First-principles data

Si-I, substitutional Mn (Mn$_{\mathrm{Si}}$), charge +1, 2 unpaired electrons
functional: r²SCAN
minimum principal value of the onsite force-constant tensor Φ$_{ii}$ of the manganese atom: 8.6 eV/Å²
on-site force constant of Mn along the intermediate principal axis: 9.0 eV/Å²
on-site IFC of Mn (stiffest axis): 9.0 eV/Å²